According to r2SCAN+D3(BJ), monoclinic Bi₂As₄SeTe₈ (#8) has an average nearest-neighbor distance at the 6-coordinate As site of 2.913 Å. According to DFT (PBEsol), monoclinic Ga₃AlO₆ (#6) has a cell length a of 5.427 Å, a b lattice parameter of 3.115 Å, a lattice parameter c of 6.204 Å, a density of 5.494 g cm⁻³, a mean nearest-neighbor separation of 1.915 Å and a lattice angle β of the conventional cell of 106.9 deg. According to PBEsol+D3(BJ), monoclinic ZnMg₂CdS₃Se (#8) ((001)-plane biaxial strain: -1.2%) has a harmonic average of the effective mass of holes over crystal directions of 0.479 m₀, a total energy per atom referenced to zero strain of 1.185 meV atom⁻¹ and a ⟨σ_∥⟩ (tension positive) of -0.667 GPa. At the DFT (PBEsol) level, tetragonal TlCsGe₂Cl₆ (#123) shows a formation enthalpy of -1.15 eV per atom.